Relaxed structures from a DFT study of these cases:
- an O vacancy with added F near the interface of Si4O5N2 on Si(001)
- an O vacancy near the interface of Si4O5N2 on Si(001)

They can include metastable forms and reference structures, such as a clean host or a free molecule. Learned potentials proposed many of the starting structures, and made any amorphous part.

A periodic cell (FH6N22O53Si154, charge -1), relaxed in HSE06:
236
Lattice="11.5491 0 0 0 11.5491 0 -0.5436 -0.5228 28.8671" pbc="T T T"
O 10.912 7.287 0.129
O 3.305 11.323 0.342
O 0.399 11.355 0.321
Si 10.306 11.408 0.522
Si 9.304 3.828 0.558
O 5.152 6.039 0.606
Si 4.947 11.258 0.625
Si 2.195 3.575 0.666
Si 4.576 7.548 0.67
Si 5.176 3.298 0.825
Si 9.481 7.447 0.984
Si 2.28 7.589 1.041
Si 1.85 11.357 1.136
Si 9.579 1.787 1.822
O 5.568 8.084 1.843
Si 5.477 5.245 2.042
Si 1.812 5.529 2.049
Si 9.575 9.569 1.974
Si 5.492 1.468 2.128
Si 1.854 1.835 2.24
Si 9.402 5.514 2.212
Si 5.55 9.673 2.289
Si 1.831 9.429 2.394
Si 7.597 1.723 3.259
Si 11.372 1.861 3.42
Si 7.413 5.601 3.408
Si 11.417 5.56 3.436
Si 7.635 9.651 3.391
Si 3.669 5.568 3.521
Si 11.357 9.454 3.531
Si 3.715 1.729 3.635
Si 3.709 9.573 3.744
Si 7.521 3.65 4.731
Si 7.524 7.607 4.7
Si 7.607 -0.063 4.815
Si 11.381 7.497 4.824
Si 11.39 11.451 4.791
Si 3.726 3.689 4.921
Si 11.402 3.704 4.867
Si 3.724 7.521 4.881
Si 3.667 11.454 5.057
Si 9.431 7.534 6.138
Si 9.503 -0.101 6.191
Si 1.774 3.686 6.242
Si 5.674 3.674 6.216
Si 9.438 3.702 6.163
Si 1.766 7.538 6.196
Si 5.671 7.557 6.183
Si 5.687 11.431 6.22
Si 1.698 -0.112 6.262
Si 9.449 5.631 7.539
Si 1.752 9.479 7.547
Si 5.657 9.485 7.546
Si 9.479 9.483 7.505
Si 1.762 1.784 7.62
Si 5.662 1.77 7.593
Si 9.487 1.796 7.569
Si 1.78 5.631 7.584
Si 5.682 5.629 7.551
Si 3.723 1.759 8.927
Si 7.573 1.764 8.941
Si -0.164 5.636 8.924
Si 3.737 5.636 8.918
Si 7.567 5.634 8.947
Si -0.157 9.492 8.9
Si 3.703 9.499 8.88
Si 7.576 9.496 8.903
Si -0.15 1.784 8.957
Si -0.134 -0.156 10.309
Si 3.724 -0.161 10.292
Si 7.571 -0.155 10.314
Si -0.139 3.701 10.291
Si 3.733 3.685 10.267
Si 7.564 3.686 10.27
Si -0.137 7.594 10.266
Si 3.719 7.595 10.261
Si 7.575 7.591 10.27
Si 1.81 3.668 11.627
Si 5.652 3.693 11.634
Si 9.475 3.65 11.615
Si 1.793 7.569 11.636
Si 9.499 7.616 11.62
Si 5.648 7.65 11.622
Si 1.815 -0.166 11.671
Si 5.634 -0.142 11.681
Si 9.496 -0.146 11.679
Si 9.523 5.626 12.828
Si 1.807 5.605 12.944
Si 5.647 5.688 12.874
Si 1.795 1.757 13.039
Si 5.649 1.784 13.039
Si 9.477 1.766 13.052
Si 1.842 9.469 13.063
Si 5.672 9.522 13.107
Si 9.478 9.502 13.068
Si 7.615 5.725 14.114
Si -0.167 5.457 14.216
Si 3.763 5.681 14.263
Si -0.139 1.715 14.408
Si 3.728 1.824 14.408
Si 7.553 1.796 14.437
Si -0.118 9.427 14.378
Si 3.756 9.463 14.502
Si 7.594 9.617 14.53
Si 7.647 3.876 15.492
Si -0.087 7.375 15.508
Si 7.639 7.54 15.614
Si 3.741 3.827 15.693
Si -0.209 -0.232 15.783
Si 3.733 -0.092 15.785
Si -0.174 3.636 15.768
Si 3.812 7.47 15.826
Si 7.598 -0.006 16.047
Si 5.755 4.437 16.759
Si 1.76 6.878 16.848
H 1.719 1.694 16.945
Si 1.809 4.361 16.949
Si 5.851 6.788 16.911
Si 9.586 7.082 16.862
Si 1.73 0.196 16.968
Si 9.393 3.775 17.143
Si 5.535 -0.032 17.318
Si 9.614 -0.093 17.449
N 9.518 5.471 17.513
O 8.194 2.614 17.738
O 1.426 7.856 18.134
O 5.288 10.129 18.216
O 6.021 3.948 18.342
N 5.568 1.345 18.439
O 2.057 3.67 18.427
O 9.356 10.181 18.411
O 10.169 0.988 18.547
F 10.325 3.485 18.542
O 6.307 6.972 18.48
N 9.877 7.667 18.487
Si 6.841 2.571 18.612
Si 9.905 6.036 19.087
Si 1.773 -0.025 19.301
Si 9.363 8.946 19.446
N 3.479 -0.087 19.621
Si 1.736 8.4 19.614
O 3.347 8.692 19.593
Si 4.357 9.961 19.561
Si 4.448 1.344 19.787
N 0.965 1.516 19.867
Si 1.829 3.065 19.912
Si 7.157 7.037 19.858
Si 10.79 1.339 20.014
N 7.771 8.657 20.023
N 1.1 10.013 19.969
O 7.305 2.325 20.138
N 8.517 5.934 20.121
N 3.374 2.555 20.557
Si 0.2 5.779 20.619
O 1.203 7.146 20.573
O 1.092 4.354 20.694
O 7.469 -0.296 20.84
O 10.311 9.083 20.804
O 5.357 9.704 20.805
O 10.607 0.03 20.949
O 10.051 2.45 20.943
H 6.151 6.777 20.894
Si 6.96 9.733 21.061
Si -0.123 10.22 21.164
N 5.258 1.18 21.344
Si 6.944 1.192 21.252
Si 8.952 5.629 21.738
N 10.678 5.87 22.014
H 2.766 0.578 22.091
Si 3.768 1.646 22.056
Si 9.159 2.648 22.288
O 8.561 4.146 22.252
O 7.878 1.659 22.488
O 8.026 6.658 22.584
O 7.255 9.253 22.596
O 0.578 10.355 22.638
Si 7.175 7.806 23.311
O 5.589 7.423 23.372
O 3.883 2.062 23.637
O 10.067 2.426 23.6
H 1.464 5.102 23.62
Si 10.925 6.172 23.689
O 10.743 7.764 24.03
Si 0.996 10.879 24.135
H 7.052 4.389 24.333
N 0.821 5.476 24.303
O 2.49 -0.063 24.384
O 3.195 8.075 24.351
O 9.636 5.55 24.472
O 0.012 0.526 24.578
Si 4.678 7.512 24.7
Si 3.558 1.053 24.906
Si 10.463 1.644 24.942
N 7.786 7.752 24.916
N 0.856 9.472 25.107
N 7.093 4.955 25.168
Si 8.358 6.1 25.302
Si 10.88 8.746 25.314
O 4.896 0.285 25.409
O 4.589 6.03 25.389
O 9.76 9.897 25.457
Si 2.166 8.49 25.554
O 9.211 0.904 25.656
N 5.343 8.629 25.827
O 11.032 2.736 25.98
Si 1.324 5.546 25.95
Si 7.025 8.835 26.035
N 7.25 10.556 26.037
O 3.03 1.958 26.14
Si 5.726 5.15 26.172
O 1.81 7.063 26.24
Si 8.883 10.998 26.273
O 2.458 4.471 26.384
Si 5.904 -0.072 26.645
O 10.883 7.886 26.678
O 2.925 9.374 26.662
N 5.086 3.682 26.799
N 8.847 6.169 26.928
Si 3.39 3.299 27.01
N -0.026 5.236 26.974
Si 4.421 9.112 27.178
O 6.457 1.303 27.301
Si -0.409 3.597 27.331
O 6.286 6.031 27.426
Si 10.441 6.5 27.394
O 7.425 8.383 27.55
Si 6.058 2.755 27.932
Si 7.617 6.803 27.94
N 5.071 10.551 27.874
O 9.209 10.975 27.866
O 0.694 2.858 28.237
O 4.356 7.913 28.242
O 9.849 3.569 28.267
O 7.407 3.424 28.515
H 1.211 7.288 28.552
N 3.176 3.006 28.727
